Simulation summary

rhombohedral Bi2LaAlO6 (R3); DFT-HSE06; computed band gap: 4.04 eV
Sc2TaC2 (C2/c), -3% biaxial strain in the (001) plane, other dimensions held; HISS+SOC; computed band gap: 0.00 eV
W3Mo3Ni2 (P4mm), +3% shear strain between [001] and [110]; HSE12+SOC; computed band gap: 0.00 eV
tetragonal Sr5Cu (P4/mmm); DFT-HSE06; computed band gap: 0.00 eV
rhombohedral ordered Sc0.2In0.6Al0.2N (R3m); optB86b-vdW; computed band gap: 0.50 eV
trigonal Hf2Sn3S2Se8 (P3m1); HSE06+D3; computed band gap: 1.22 eV
cubic Ca3ZnO (Pm-3m), +2% equibiaxial strain in (110); HISS; computed band gap: 0.00 eV
GaBN2 (P3m1), -2% biaxial strain in the (0001) plane; DSH; computed band gap: 5.05 eV
LaY2ScP4 (Imma), -1.5% biaxial strain in the (001) plane; DFT-HSE06; computed band gap: 0.00 eV
rhombohedral SiAl2C (R-3m); DFT-HSE06; computed band gap: 0.00 eV
monoclinic MnFe3PtNi3 (Cm), [010], [001] shear strain component = +2.4%; DFT-HSE06 (remark: not the ground state); computed band gap: 0.00 eV
B2Al4P3Sb3 (P-4m2); DFT (LDA); computed band gap: 0.00 eV